* the reactant complex of the gas-phase protolysis Ta(CH3O)5 + HCOOH → Ta(CH3O)4(HCOO) + CH3OH, singlet: r2SCAN-D4//ωB97X-D3(BJ) (remark: not checked against measurements) enthalpy at 298 K with respect to the infinitely separated reactants -38.7 kJ/mol
* Al diffusion along the Σ7 (21-30)[0001] symmetric tilt grain boundary in hcp Ru: RPBE (remark: the same calculation in r2SCAN missed its lab check; may depend on the cell's width) activation energy in the easiest direction minus the bulk value -2.10 eV, Q_gb,min − Q_bulk + E_seg -2.81 eV
* cubic Sc2O3, Sc-site vacancy (V_Sc), on the Sc site with 6 O neighbours at a mean 2.12 Å, net spin 1 μB at charge +2 and 0 μB at charge +1: r2SCAN (remark: the same atoms are lower as another defect; the spin is unsure; may be a broken-symmetry spin state; from an extrapolated curve; such barriers missed their lab check, and real ones can be far lower) classical barrier for hole capture at charge state +1 (configuration-coordinate diagram) 0.18 eV, non-radiative hole-capture barrier by Marcus theory, starting from charge state +1 0.18 eV
* the reaction CH3CH2OH* → CH2CH2OH* + H* on Rh(111) precovered with 1.9 (MeCp) per nm², 1.57 nm² cell: r2SCAN+rVV10//rev-vdW-DF2 (remark: the same calculation in rev-vdW-DF2 missed its lab check on clean surfaces' barriers; any barrier to entering the layer is left out; the slab's lower magnetic state isn't used) TS energy vs. gas-phase reactant -0.11 eV
* HfZrO4 (Pc), Zn on Hf's site, polar orthorhombic phase, Hf and Zr in alternate (001) planes, charge -1, spin 1/2, about C1 symmetry, nucleus: Hf with 7 O at 2.02 to 2.26 Å, 2.26 Å from the atom with the most spin: HSE06 (remark: this charge is never the stable one; the isotropic part lacks core polarization) ¹⁷⁷Hf Fermi contact hyperfine interaction -15.2 MHz, axial part (A∥ − A_iso)/2 of the ¹⁷⁷Hf hyperfine tensor -0.68 MHz
* GaN (P63mc), cleavage through a sheet of Y on Ga sites in the (10-10) plane, wurtzite structure, 1.51 Y per nm² or 1 per 4 primitive cells of the plane, neutral cell, cut between atomic planes 1.84 Å apart, with Ga and N outermost on both sides, with Y in the crystal before cleaving: r2SCAN (remark: on a k-mesh that may miss the band edges) calculated electronic gap (incl. any defect levels) 2.34 eV
* β-Si3N4(10-10) with surface group densities of 4.5 nm⁻² for NH2 and 4.5 nm⁻² for NH, etch step (*N)2SiF2 + HCl(g) → (*N)SiClF2 + *NH (HCl breaking the Si-N back bond; once the site has reacted with 1 HF), 1.32 nm² cell: transition-state theory on r2SCAN+rVV10 (remark: this method missed its lab check on barriers; a higher saddle may lie on the way; the saddle covers only a later part of the step) log10 of the reaction rate per free site in s⁻¹ from the gas phase at 1 Torr and 600 °C -5.1
* reaction Mo(CH2CHCH2)Cp(CO)2* + O* → Mo(CH2CHCH)Cp(CO)2* + OH* on Mo(110) precovered with 9.1 O per nm², 1.75 nm² cell: optB88-vdW//rev-vdW-DF2 (remark: the same calculation in rev-vdW-DF2 missed its lab check on clean surfaces' barriers; the layer rearranges into a higher form than its reference, and a lower one may exist) activation barrier with respect to the separately adsorbed reactants 1.62 eV
* saddle point for the gas-phase Al(C2H5)3 + SiCl(CH3)3 → Al(C2H5)2Cl + Si(CH2CH3)(CH3)3 ligand-exchange reaction, singlet path: ωB97X-D3(BJ) imaginary-mode wavenumber (magnitude) 213 1/cm, Al–Si bond length (additional bond between the reactants) 2.90 Å, Mayer bond order (MBO) of the additional Al–Si bond linking the reactants 0.12, Hirshfeld fragment charge (first reactant) -0.12 e
* bare Ir(111), C atom (bonded to N and 3 C; one of 2 alike) of intact adsorbed W(NtBu)2(NMe2)2, coverage 0.63 per nm²: r2SCAN ΔSCF on r2SCAN+rVV10 geometries (remark: its lab check passed, but had no case like this; a charge-transfer final state, so the main line may lie higher) E_B(C 1s) (E_F = 0, calibrated to one experimental line) 286.10 eV
* amorphous In-Ga-Zn-O (In:Ga:Zn = 5:1:6), O atom (bonded to 2 In and 2 Zn; 3.41 Å from the defect) at an O vacancy (charge 0; the missing O was bonded to 2 In and 2 Zn; nearest metals In at 1.6 Å, In at 1.9 Å, Zn at 2.3 Å, Zn at 2.7 Å and Zn at 2.9 Å): r2SCAN (remark: such values missed their lab check; a learned potential made the glass) ¹⁷O C_Q 2.01 MHz, asymmetry parameter η of the electric field gradient tensor 0.45
* zinc-blende GaAs, Ga-site vacancy complexed with a S-on-As substitution (V_Ga–S_As), charge 0, C3v symmetry, local vibrational mode: the only one, 2-fold degenerate: r2SCAN (remark: the ground state's spin is unsure; a nearby empty level may soften the modes too much; another spin is lower in r2SCAN; may lie within the host's longitudinal optical band) harmonic isotope shift for ³²S → ³⁴S at the S atom of the defect -6.5 1/cm
* a-GaZnO (Ga:Zn = 1:1), O atom (bonded to 1 Ga and 3 Zn; 3.68 Å from the defect) at an O vacancy with one H 2.2 Å away (charge -1; as H on metal; the missing O was bonded to 1 Ga and 3 Zn; the metals nearest to the vacant site are Ga at 1.5 Å, Zn at 1.7 Å, Zn at 1.8 Å, Zn at 2.0 Å and Ga at 3.3 Å): r2SCAN (remark: not checked against measurements; a learned potential made the glass; metals trap two of the electrons; without the cell's charged background, about 0.2 eV higher per unit of positive charge; with the core hole its sign may differ) initial-state O 1s core-level shift (CLS) from the mean O binding energy in the defect-free film 0.30 eV, O 1s BE shift (initial state only, same atom, defective minus pristine) -0.01 eV
* one F atom on free-standing graphene with a six-atom hole (one ring) whose 6 rim atoms each carry one F, at the transition state for passing through: r2SCAN+rVV10 (remark: changing places with one of the sheet's atoms may be far easier; changing places with one of the sheet's atoms is probably far easier) largest harmonic wavenumber from the guest-only partial Hessian (sheet frozen) 421 1/cm, harmonic wavenumber ν̃ of the 2nd highest guest mode (rigid membrane) 357 1/cm, harmonic wave number of the guest with the sheet clamped, 3rd highest mode, imaginary as negative -293 1/cm
* single-layer α-In2Se3-structured Al2S2Se with atomic planes S/Al/S/Al/Se from the bottom up, the polar form is the one with its fourfold metal below, in a form with sixfold metals and the middle anion centred (AbCaB), on its own relaxed lattice: PBEsol (remark: not checked against measurements) energy relative to the polar form 136.71 meV per 5-atom cell
* clean InAs(110) surface, etch step *InCl + Cl2(g) → *InCl-Cl + Cl (on 1 As), where Cl is shared with In (Cl2 splitting its Cl-Cl bond; once the site has reacted with 1 Cl2), 1.57 nm² cell: RPBE//r2SCAN+rVV10 (remark: not checked against measurements; a barrierless path may exist; a higher saddle may lie on the way; a lower path may exist; the saddle covers only a later part of the step; the saddle covers only part of the step) transition-state energy relative to the final state, E_TS − E_FS 0.24 eV
* amorphous In-Ga-Zn-O (In:Ga:Zn = 1:2:1), Ga atom (bonded to 5 O; to 6 O without the defect; 3.73 Å from the defect) at interstitial H (charge -1; as a hydroxyl; nearest metals Zn at 2.3 Å, Zn at 2.4 Å, Zn at 2.6 Å, Ga at 2.8 Å and Ga at 3.5 Å): r2SCAN (remark: not checked against measurements; a learned potential made the glass; metals trap two of the electrons, and in HSE06 such forms are almost never as stable as charge +1; includes a lasting rearrangement of the glass; without the cell's charged background, about 0.2 eV higher per unit of positive charge; with the core hole its sign may differ) initial-state Ga 1s core-level shift (CLS) from the mean Ga binding energy in the defect-free film -0.07 eV, Ga 1s BE shift (initial state only, same atom, defective minus pristine) -0.10 eV
* solution-phase reaction CH3COOH + Si(OH)3(OSiF3) → SiF3(OC(O)(CH3)) + Si(OH)4 (solvent: water), undissociated molecules at 1 mol/L in pure water, no explicit solvent: ωB97M-V/C-PCM//B3LYP-D4 (remark: checked against only a few measurements) Gibbs free energy change for the reaction at 25 °C 40.5 kJ/mol
* rhombohedral AlLaO3 (R-3c), Be-on-La substitution (Be_La): r2SCAN with HSE06 band edges + a polaron self-interaction correction (remark: r2SCAN misplaces the host's 4f levels; the host's gap may be too narrow; the carriers probably lie mostly on the host's atoms; this method missed its lab check) E(0/1-) - E_VBM 0.91 eV, E_CBM - E(0/1-) 4.41 eV
* HfO2 (amorphous, surface OH: 6.7 nm⁻²), band of the Hf-Cl stretch of Cl bonded to Hf (mixed with the antisymmetric Hf-O stretch of OH bonded to two Hf; 2 modes per cell) at the reacting site before the step O-HfCl3* + H2O → O-HfCl2(OH)* + HCl (earlier: HfCl4 binds at O-H and loses Cl as HCl), 1.2 nm² cell: PBEsol (remark: not checked against measurements; one small patch, and a learned potential made the glass; less sure, as it couples to atoms that were held; rough, from few k-points) per-cell infrared absorption intensity summed over x and y in the surface plane 180 km/mol
* H-terminated Ge(111) (one H per surface Ge atom), etch step (*Ge)GeCl3 + H2O(g) → *GeH + GeCl3(OH)(g) (H2O breaking the last Ge-Ge back bond), 1.25 nm² cell: r2SCAN+rVV10 (remark: its k-points omit Γ, so the gap may be too wide) lowest unoccupied eigenvalue of the reacted slab, referenced to the vacuum level, with no gas-phase products present -3.20 eV
* Al3InP4 (P-43m), B-on-P substitution (B_P), an ordered alloy: r2SCAN Bader charge of the B atom in charge state +1 -1.50 e, Bader charge of the B atom in charge state -1 -2.25 e, Bader charge of the B atom in charge state -2 -2.47 e
* amorphous Si2N2O with 1.7 NH2, 3.4 OH and 3.4 NH per nm², etch step (*O)SiF3 + HF(g) + HF(g) → *OH + HF(g) + SiF4(g) (HF breaking the last Si-O back bond, with a second HF as the proton's relay; once the site has reacted with 2 HF; the site also has a dative bond to *NH2), at the Si that starts bonded to F at 1.64, F at 1.64, F at 1.67, N at 1.75 and O at 1.77 Å, whose 1.77 Å bond breaks, 1.18 nm² cell: HSE06-D3(BJ)//r2SCAN+rVV10 (remark: not checked against measurements; its edge-sharing tetrahedra may be unusually reactive; one patch of a glass that a learned potential made; one site of one small amorphous model; the by-product is still bonded; the reference surface relaxed to a lower form; the surface is metastable, as it has a lower form) ΔE (separated reactants → adsorbed products) -0.92 eV, E(both gaseous products desorbed) − E(both adsorbed) 0.71 eV
* amorphous In-Ga-Zn-O (In:Ga:Zn = 2:1:3), Zn atom (bonded to 4 O; 3.94 Å from the defect) at an O vacancy with one H 3.6 Å away (charge -1; as H on metal; the missing O was bonded to 1 In, 2 Ga and 1 Zn; the metals nearest to the vacant site are Ga at 1.3 Å, In at 1.7 Å, Zn at 2.7 Å, Ga at 3.1 Å and Zn at 3.3 Å): LAK on r2SCAN geometries (remark: such values missed their lab check; a learned potential made the glass; metals trap two of the electrons, and in HSE06 such forms are almost never as stable as charge +1) C_Q(⁶⁷Zn) 25.2 MHz